We ran r2SCAN+U+rVV10 on TlMoReO7 (Cmc21) and found that its net magnetization is 0.0 μ_B/atom.